cubic NiSi2 [Fm-3m], uniaxial strain ε = -2% along [110] / DFT (PBEsol) (remark: without LO-TO splitting) / highest Γ-point phonon frequency 349 cm⁻¹